Computed values

* triclinic In$_4$S$_4$TeSe in #1: PBE mixing enthalpy with respect to C2 In$_2$S$_2$Se and C2 In$_2$S$_2$Te 1.743 meV atom⁻¹